DFT results

[r²SCAN+U] orthorhombic CaVO3 (Pnma): computed energy band gap = 0.34 eV
[DFT-r2SCAN] trigonal HgZn2Al3 (#164): computed energy band gap = 0.00 eV
[DFT-r2SCAN] rhombohedral Na4LiAgAl2F12 (#146): computed energy band gap = 4.33 eV
[DFT-HSE06] cubic HfO2: computed energy band gap = 5.41 eV; vs lab value: HfO2 (phase not stated): band gap 6.0 eV (gate oxide)
[DFT-HSE06] BiPtSbO6 (P312): computed energy band gap = 2.51 eV
[rev-vdW-DF2] hexagonal Ta3Te4 (#176): computed energy band gap = 0.00 eV
[GW (G0W0@r²SCAN)] CaB3O5(OH) (Pna21): computed energy band gap = 8.97 eV
[r²SCANh] orthorhombic Bi2Sn2O7 (#19): computed energy band gap = 3.79 eV; vs lab value: Bi2Sn2O7 (phase not stated): optical gap 2.79 eV (powder, direct-transition Tauc plot, UV-vis diffuse reflectance)